trifluoroacetylacetone (enol) adsorbed on bare Ru(0001), molecularly adsorbed at 0.99 per nm² / r²SCAN+rVV10 / minimum C-Ru distance between adsorbate C and surface Ru: 2.19 Å / minimum O-Ru distance between adsorbate O and surface Ru: 2.13 Å / largest adsorption-induced change in C-O bond length: 0.144 Å / maximum adsorption-induced C–C bond length change: 0.125 Å / largest adsorption-induced change in C-H bond length: 0.027 Å